DFT results

Compound; Space group; Case; Functional; Substitution energy [eV]
Hf3Zn3N; Fd-3m; lanthanum substitutional on hafnium, 1 in 12; DFT-HSE06; 1.55